Calculated properties

Zr₂ZnIn₃(116) (I4₁md)
functional: r2SCAN
remark: on the first side of (116), N next to Zn and Zr, H to Zr
energy of NH3's fragments side by side in r2SCAN: -1.57 eV

Sc₆Rh₇Ga₁₆ (Fm3̄m)
functional: r2SCAN
surface energy of the lowest termination of the easiest face: 1.18 J/m²
work function of the lowest termination of the easiest face: 4.19 eV